Computed values

r2SCAN run on CsKFeGeTe₄ (space group I222) finished: mean bond length at the Cs site for 10-fold coordination = 3.781 Å